First-principles data

Crystal, System, Method, Remark, "Energy change on filling the oxygen vacancy from ½Cl2 (charge 0 before and +1 after, Fermi level at the conduction band edge, negative if favourable) [eV]", "Energy change on filling the oxygen vacancy from ½Cl2 (charge +2 before and +1 after, Fermi level at the conduction band edge, negative if favourable) [eV]"
O-site Cl dopant in a-InGaZnO4, "at an O site originally bonded to Ga at 1.90 Å, Zn at 2.13 Å, In at 2.18 Å, In at 2.25 Å", r2SCAN, a learned potential made the glass; not checked against measurements; one site in one model; includes a lasting rearrangement of the glass, -2.63, -2.32